With HSE06 with spin-orbit coupling, we obtain for ZrCoBi (F-43m, No. 216) a band gap by HSE06 with spin-orbit coupling of 1.24 eV and an inversion energy by HSE06 (negative if inverted) of 2.16 eV.